Computed values

Formula, Space group, Case, Functional, Orientationally averaged effective hole mass (harmonic average) [m_e], Total energy per atom referenced to zero strain [meV/atom], Half-trace of the in-plane stress tensor (compression negative) [GPa]
monoclinic MgCdZn6O8, Cm, -0.5% (001) biaxial strain, GGA-PBEsol, 0.496, 0.290, -0.802